Calculated properties

Q: What does DFT-r2SCAN give for CuSi$_{2}$ in P4/mmm?
A: The formation energy is 0.34 eV per atom.

Q: What does DFT-PBEsol give for LiTlC in F$\bar{4}$3m?
A: The formation energy is 0.77 eV per atom.